First-principles data

Ni<sub>4</sub>Ag (C2/m, #12); DFT-HSE06; electronic density of states near the Fermi level (within about 0.4 eV) 0.280 states/eV per atom; spin polarization around the Fermi energy -26.63 %; highest spin magnetic moment among all atomic sites 1.089 Bohr magnetons
TiGeO4 (I-4m2), -1.2% biaxial strain in the (110) plane; PBEsol+U; volume 11 Å^3/atom
In<sub>3</sub>Al<sub>2</sub>P<sub>2</sub>As<sub>3</sub> (R3m, #160); SevenNet-l3i5 (machine-learned potential); lowest optical phonon frequency at Γ (imaginary shown as negative) 37.47 cm^-1
AlSbSiS (P3m1, #156); RPA@r²SCAN; ΔE<sub>f</sub> -0.5 eV per atom
MnCoS<sub>2</sub> (P-4m2, #115); r²SCAN+rVV10 (remark: without LO-TO splitting); top zone-centre optical mode 429 cm^-1
NaBZrO<sub>4</sub> (I-4, #82); MACE-MPA-0 (machine-learned potential); G<sub>H</sub> 21.61 GPa; Young's modulus (Voigt–Reuss–Hill average) 56.22 GPa; C11 95.14 GPa; C12 20.45 GPa; C13 27.57 GPa; C33 82.73 GPa
NiIn<sub>2</sub> (Fm-3m, #225); DFT-PBEsol (remark: without LO-TO splitting); top zone-centre optical mode 182 cm^-1
Li<sub>2</sub>Ga<sub>2</sub>Se<sub>3</sub>Te (C2, #5); DFT-PBEsol; effective mass of electrons 0.23 m_e
HfSiC<sub>2</sub> (Pmc2<sub>1</sub>, #26), -3.6% biaxial strain in the (001) plane; AM05; volume 12 Å^3/atom
LaSeO<sub>3</sub>H (P2<sub>1</sub>/m, #11), on the lattice of LaSeO3F; HSE06+BSE (remark: doubtful); binding energy of the lowest Q = 0 exciton 1.033 eV; n at 589 nm including e–h interaction 1.949
A15 Nb<sub>3</sub>Ir, +1% biaxial strain in the (001) plane, other dimensions held; DFT-PBEsol; electronic density of states near the Fermi level (within about 0.2 eV) 0.684 states/eV per atom; ΔE vs. the undeformed cell 5.869 meV atom⁻¹; average in-plane normal stress (+ tensile, − compressive) 5.568 GPa
Y<sub>2</sub>Ru<sub>3</sub>Ni (R-3m, #166); DFT-r2SCAN; intrinsic resistivity at 300 K 37 μΩ cm
Cd<sub>2</sub>SrWO<sub>6</sub> (C2/m, #12); PET-OMAD-S+D3(BJ) (machine-learned potential); bulk modulus B<sub>0</sub> 127 GPa
Cd2InPN4 (Pmn21); DFT-r2SCAN; ΔE<sub>f</sub> -0.2 eV per atom
InGa<sub>3</sub>PBi<sub>3</sub> (Amm2, #38); DFT-PBEsol; ΔE<sub>f</sub> 0.1 eV per atom
AcLaTl<sub>2</sub>Se<sub>2</sub>S<sub>2</sub> (P2/m, #10), +2.25% shear strain between [010] and [100]; SevenNet-l3i5 (machine-learned potential); ΔE vs. the undeformed cell 1.009 meV atom⁻¹; shear stress τ 0.443 GPa
LiPdP (F-43m, #216); MACE-MPA-0 (machine-learned potential); volume 15 Å^3/atom
zinc-blende cadmium telluride, +3% shear strain between [001] and [110]; DFT-HSE06; calculated E<sub>g</sub> 1.4 eV; vs measured: unstrained CdTe (F-43m): band gap 1.5 eV (bulk)
LiScPtSi (F-43m), +1% biaxial strain in the (001) plane; DFT-r2SCAN; mass density 7.671 g cm⁻³; nearest-neighbor distance averaged over all atoms 2.684 Å; shortest Si–neighbor distance in the first coordination shell 2.684 Å; d<sub>max</sub> from Si to its first coordination shell 2.684 Å; strain along the (001) plane normal -1.069 %
Cd<sub>2</sub>SeTe (I-42d, #122); WC; calculated minimum direct band gap 0.494 eV
Ag<sub>5</sub>Sn (C2, #5); PET-MAD-S 1.6 (machine-learned potential); ΔE<sub>f</sub> 0.0 eV per atom
Zn2Y6Ga3Si (I4mm); HSE12+SOC; volume 22 Å^3/atom
MoNi<sub>3</sub>Al<sub>2</sub> (P4/mmm, #123); DFT-PBEsol; lowest optical phonon frequency at Γ (imaginary shown as negative) 130.0 cm^-1
La<sub>4</sub>S<sub>2</sub>TeSeH<sub>4</sub> (C2/m, #12); DFT-PBEsol (remark: without LO-TO splitting); top zone-centre optical mode 1080 cm^-1
ZrTa2W (P4/mmm); EAM (force field); bulk modulus B<sub>0</sub> 190 GPa
NaLaOsH<sub>6</sub> (F-43m, #216); PET-MAD-S 1.6 (machine-learned potential); bulk modulus B<sub>0</sub> 62 GPa
In<sub>4</sub>AlSb<sub>5</sub> (I-4, #82); DFT-r2SCAN; mass density 5.360 g cm⁻³; nearest-neighbor distance averaged over all atoms 2.756 Å; lattice parameter a 10.23 Å; lattice parameter c 6.477 Å; mean distance d<sub>avg</sub> of the 4 nearest atoms from the Sb site 2.805 Å
Na<sub>2</sub>LiTl<sub>2</sub>Br<sub>5</sub> (C2/m, #12); DFT-PBEsol; Γ-point frequency of the computational cell's topmost phonon branch 214.7 cm^-1; m<sub>h</sub>* (harmonic average over directions) 0.854 m_e
In6P5As (Pmm2); DFT (LDA); ΔE<sub>f</sub> -0.2 eV per atom
GeSi<sub>2</sub>C<sub>3</sub> (Cm, #8), -1% biaxial strain in the (001) plane; DFT-r2SCAN; volume 11 Å^3/atom
magnesium cyanamide (MgCN<sub>2</sub>) (P6<sub>3</sub>/mmc, #194); DD-RSH-CAM; calculated minimum direct band gap 6.855 eV
Al<sub>5</sub>P<sub>2</sub>AsSb<sub>2</sub> (R3m, #160), on the lattice of Ga5P2AsSb2; DFT-r2SCAN; calculated E<sub>g</sub> 0.6 eV